First-principles data

Formula	Symmetry	System	Method	Remark	E_strained − E_unstrained [meV atom⁻¹]
orthorhombic Mo₄IrPt₃	Pmm2	-2.25% biaxial strain in the (001) plane	DFT-LDA	doubtful	32.80